Simulation summary

We ran DFT-LDA on Pb substituting for Zn in NaZnAs in P4/nmm (1 in 8) and found that its computed HOMO-LUMO gap is 0.000 eV.
We ran DFT-LDA on a phosphorus-on-oxygen substitution (site 3 of 3) in CrO₃ in #40 (doped with 16.7% phosphorus and biaxially strained by -1.2% in the (001) plane) and found that its net μ_spin per cell is 5 Bohr magnetons and its maximum local spin moment is 2.463 Bohr magnetons.
When PtNiGe2 in P21/m is calculated with DFT (PBE) (remark: doubtful: it includes the strain energy of another functional's geometry), the formation energy per atom is -0.38 eV per atom.
When zircon-type ThGeO₄ is calculated with r2SCAN meta-GGA, the lattice parameter along the a axis is 7.259 Å, the unit-cell parameter c is 6.555 Å, the volumetric mass density is 7.090 g/cc, the mean NN distance is 1.857 Å and the min. internuclear distance is 1.757 Å. Experiment gives ThGeO4 (I41/amd) a = 7.24, c = 6.543 Å (zircon, 300 K, powder neutron diffraction) and a density of 7.08 g/cm³ (zircon (β), directly measured density).
We ran MEAM (force field) on CoAl4 in R-3m and found that its isotropic shear modulus μ (Hill approximation) is 40.82 GPa, its Hill Young's modulus EH is 108.4 GPa, its elastic stiffness constant C11 is 174.2 GPa, its elastic stiffness constant C12 is 93.20 GPa, its elastic stiffness constant C13 is 76.52 GPa and its elastic stiffness constant C33 is 125.6 GPa.
We ran DFT (PBE) on the (101) alpha-WSi₂ surface (film thickness 14.9 Å) and found that its surface energy σ is 2.11 J m⁻².
We ran DFT (PBEsol) on a neutral gallium self-interstitial in GaSr₆N₅ in #193 (calculated in a cell of 24 atoms) (remark: doubtful) and found that its net μ_spin per cell is 0.498 Bohr magnetons and its maximum local spin moment is 0.057 Bohr magnetons.
When ordered Mg₀.₈Zn₀.₂O in #166 is calculated with SevenNet-l3i5 (machine-learned potential), the elastic stiffness constant C44 is 73.06 GPa.